We ran HSE06 on Sr3Ta2O8 [Pm] and found that its calculated VBM–CBM gap is 5.0 eV.